DFT results

- ZrNbW4 in #216: r2SCAN spectral reflectance R(λ) at 450 nm 59 %, spectral reflectance R(λ) at 550 nm 59 %, spectral reflectance R(λ) at 633 nm 58 %, spectral reflectance R(λ) at 650 nm 58 %
- Ba4O3 in #166: r²SCAN+rVV10 spectral reflectance R(λ) at 450 nm 12 %, spectral reflectance R(λ) at 550 nm 7 %, spectral reflectance R(λ) at 633 nm 18 %, spectral reflectance R(λ) at 650 nm 22 %
- Ba3Pd8Ag in #160: r2SCAN spectral reflectance R(λ) at 450 nm 45 %, spectral reflectance R(λ) at 550 nm 49 %, spectral reflectance R(λ) at 633 nm 47 %, spectral reflectance R(λ) at 650 nm 48 %
- Hf4InGaP2 in #187: r2SCAN spectral reflectance R(λ) at 450 nm 51 %, spectral reflectance R(λ) at 550 nm 52 %, spectral reflectance R(λ) at 633 nm 49 %, spectral reflectance R(λ) at 650 nm 49 %
- KTaSe3 in #186: r²SCAN+rVV10 spectral reflectance R(λ) at 450 nm 32 %, spectral reflectance R(λ) at 550 nm 43 %, spectral reflectance R(λ) at 633 nm 38 %, spectral reflectance R(λ) at 650 nm 37 %
- La2Pt3SnSi4 in #115: r2SCAN spectral reflectance R(λ) at 450 nm 47 %, spectral reflectance R(λ) at 550 nm 50 %, spectral reflectance R(λ) at 633 nm 47 %, spectral reflectance R(λ) at 650 nm 48 %
- NdMgCu4 in F-43m: r2SCAN spectral reflectance R(λ) at 450 nm 53 %, spectral reflectance R(λ) at 550 nm 61 %, spectral reflectance R(λ) at 633 nm 64 %, spectral reflectance R(λ) at 650 nm 65 %
- Hf3Ni2PtZn3 in P-62m: r2SCAN spectral reflectance R(λ) at 450 nm 56 %, spectral reflectance R(λ) at 550 nm 56 %, spectral reflectance R(λ) at 633 nm 46 %, spectral reflectance R(λ) at 650 nm 43 %
- SrSn in #63: r2SCAN spectral reflectance R(λ) at 450 nm 41 %, spectral reflectance R(λ) at 550 nm 48 %, spectral reflectance R(λ) at 633 nm 45 %, spectral reflectance R(λ) at 650 nm 44 %
- Y2Ni5Zn5 in #47: r2SCAN spectral reflectance R(λ) at 450 nm 47 %, spectral reflectance R(λ) at 550 nm 52 %, spectral reflectance R(λ) at 633 nm 59 %, spectral reflectance R(λ) at 650 nm 61 %
- YCuAl11 in #12: r2SCAN spectral reflectance R(λ) at 450 nm 80 %, spectral reflectance R(λ) at 550 nm 80 %, spectral reflectance R(λ) at 633 nm 81 %, spectral reflectance R(λ) at 650 nm 81 %
- HfZrCSb in #186: r2SCAN spectral reflectance R(λ) at 450 nm 44 %, spectral reflectance R(λ) at 550 nm 51 %, spectral reflectance R(λ) at 633 nm 59 %, spectral reflectance R(λ) at 650 nm 59 %
- La3Rh7Zn2 in #166: r2SCAN spectral reflectance R(λ) at 450 nm 55 %, spectral reflectance R(λ) at 550 nm 59 %, spectral reflectance R(λ) at 633 nm 61 %, spectral reflectance R(λ) at 650 nm 62 %
- SrPd4Ga6 in P-6m2: r2SCAN spectral reflectance R(λ) at 450 nm 57 %, spectral reflectance R(λ) at 550 nm 69 %, spectral reflectance R(λ) at 633 nm 73 %, spectral reflectance R(λ) at 650 nm 73 %
- Hf2Zn2In in Cmmm: r2SCAN spectral reflectance R(λ) at 450 nm 52 %, spectral reflectance R(λ) at 550 nm 51 %, spectral reflectance R(λ) at 633 nm 52 %, spectral reflectance R(λ) at 650 nm 52 %
- Au2SbTe2 in #164: r²SCAN+rVV10 spectral reflectance R(λ) at 450 nm 63 %, spectral reflectance R(λ) at 550 nm 70 %, spectral reflectance R(λ) at 633 nm 71 %, spectral reflectance R(λ) at 650 nm 70 %